Simulation summary

With r2SCAN+D3(BJ), we obtain for the gold cadmium iodide AuCdI3 (C2/m) a Voigt–Reuss–Hill shear modulus of 6.27 GPa, a VRH-averaged elastic modulus E of 17.11 GPa and a Poisson's ratio (Voigt–Reuss–Hill average) of 0.364.
Calculations on YRh4CuGa2 (P4/mmm) with PET-OMAD-S (machine-learned potential) yield a Voigt–Reuss–Hill shear modulus of 65.05 GPa, a VRH-averaged elastic modulus E of 173.3 GPa, an elastic stiffness c11 of 268.1 GPa, an elastic stiffness c12 of 102.8 GPa, an elastic stiffness c13 of 144.7 GPa and an elastic stiffness c33 of 231.6 GPa.
Calculations on intermetallic HfRhPtIn (I-4m2) with PET-OMat-S (machine-learned potential) yield a Voigt–Reuss–Hill shear modulus of 65.53 GPa, a VRH-averaged elastic modulus E of 174.3 GPa, an elastic stiffness c11 of 219.5 GPa, an elastic stiffness c12 of 141.8 GPa, an elastic stiffness c13 of 139.3 GPa and an elastic stiffness c33 of 257.9 GPa.
Calculations on CaMgSi (P4/nmm) with PET-OMAD-S (machine-learned potential) yield a Voigt–Reuss–Hill shear modulus of 37.75 GPa, a VRH-averaged elastic modulus E of 89.96 GPa, an elastic stiffness c11 of 106.3 GPa, an elastic stiffness c12 of 9.69 GPa, an elastic stiffness c13 of 28.46 GPa and an elastic stiffness c33 of 91.95 GPa.
Calculations on Y3CuZn2 (P-3m1) with PET-OMAD-S (machine-learned potential) yield a Voigt–Reuss–Hill shear modulus of 30.40 GPa, a VRH-averaged elastic modulus E of 78.71 GPa, an elastic stiffness c11 of 108.1 GPa, an elastic stiffness c12 of 46.09 GPa, an elastic stiffness c13 of 37.33 GPa and an elastic stiffness c33 of 117.3 GPa.
Calculations on intermetallic TiPdCoGa (F-43m) with HSE12s (remark: doubtful: the cell is unstable against strain in DFT) yield a Voigt–Reuss–Hill shear modulus of 73.38 GPa, a VRH-averaged elastic modulus E of 191.0 GPa, an elastic stiffness c11 of 207.3 GPa, an elastic stiffness c12 of 136.6 GPa, an elastic stiffness c44 of 119.1 GPa and a Poisson's ratio (Voigt–Reuss–Hill average) of 0.301.
With MACE-MPA-0 (machine-learned potential), we obtain for intermetallic NbMoAgAl5 (Pmm2) a Voigt–Reuss–Hill shear modulus of 80.86 GPa, a VRH-averaged elastic modulus E of 206.9 GPa, a Poisson's ratio (Voigt–Reuss–Hill average) of 0.279, a polycrystalline longitudinal sound velocity of 6.748 km s⁻¹, a S-wave velocity of the polycrystalline material of 3.735 km s⁻¹ and a Debye temperature from elastic constants of 497.3 K.
Calculations on WMoAgAl9 (P312) with MACE-MPA-0 (machine-learned potential) yield a Voigt–Reuss–Hill shear modulus of 70.33 GPa, a VRH-averaged elastic modulus E of 180.6 GPa, an elastic stiffness c11 of 218.1 GPa, an elastic stiffness c12 of 98.22 GPa, an elastic stiffness c13 of 87.82 GPa and an elastic stiffness c33 of 273.5 GPa.